Simulation summary

When the ligand transfer F* + Ga(CH3)3 → CH3* + GaF(CH3)2, which hands CH3 to a top La atom (originally bonded to 9 F) on (0001)-oriented LaF3 surface (1.33 nm² cell) is calculated with r2SCAN+rVV10 (remark: the ligand ends on another atom), the C-La distance after reaction between the atoms meant to be bonded is 3.61 angstrom.